According to DFT-HSE06, monoclinic MnCuLiS2 (P2/m) has a density ρ of 3.74 g/cc.
According to DFT-r2SCAN, NaGdO2 (R-3m) has a density ρ of 6.15 g/cc and a cohesive energy of the solid of 5.63 eV atom⁻¹.
According to DFT-r2SCAN, triclinic Ba5O10H2 (P1) has a density ρ of 5.30 g/cc and a cohesive energy of the solid of 4.57 eV atom⁻¹.
At the r2SCAN+rVV10 level, Cs2CrI4 (P4/mmm) shows a density ρ of 3.89 g/cc, an energy relative to the most stable decomposition products of 57 meV atom⁻¹ and a cohesive energy of the solid of 2.83 eV atom⁻¹.
At the r2SCAN+rVV10 level, 4H-PbI2 (P6_3mc) shows a density ρ of 6.01 g/cc, an energy relative to the most stable decomposition products of -732 meV atom⁻¹ and a cohesive energy of the solid of 2.74 eV atom⁻¹. As measured, PbI2 (2H, P-3m1) has a density of 6.16 g/cm³. As measured, PbI2 (P-3m1) has a cohesive energy of 139.7 kcal/mol.
According to DFT-PBE, hexagonal ZnKAs (P6_3/mmc) has a density ρ of 3.64 g/cc, an energy relative to the most stable decomposition products of -92 meV atom⁻¹ and a cohesive energy of the solid of 2.13 eV atom⁻¹.
At the DFT-r2SCAN level, orthorhombic FeCuS2 (Pna2_1) shows a density ρ of 4.22 g/cc, an energy relative to the most stable decomposition products of 6 meV atom⁻¹ and a cohesive energy of the solid of 4.15 eV atom⁻¹. As measured, FeCuS2 (I-42d) has a density of 4.2 g/cm³.
According to DFT-PBE, tetragonal PdRb3H3 (P4/mmm) has a density ρ of 3.34 g/cc, an energy relative to the most stable decomposition products of 48 meV atom⁻¹ and a cohesive energy of the solid of 2.01 eV atom⁻¹.